Calculated properties

Crystal  Space group  Theory  Volume [Å³ per atom]
InAl5P6  Pmm2  DFT-PBEsol  21.2